First-principles data

ordered Hf₀.₇₅Ti₀.₂₅As [P3m1], (11-20) surface plane, d_slab = 7.4 Å / SOGGA / workfunction: 4.2 eV
Sc3Rh2, (0001) film, about 11 Å thick / hybrid DFT (HSE06) / calculated band gap Eg: 0.0 eV
SrCuMnSe3 [P21/m], (010) surface, 3.9 Å film / DFT (PBEsol) / workfunction: 4.7 eV
TiTa₆W₅ [Immm] / hybrid DFT (HSE06) (remark: doubtful: it includes the strain energy of another functional's geometry) / heat of formation: -0.1 eV per atom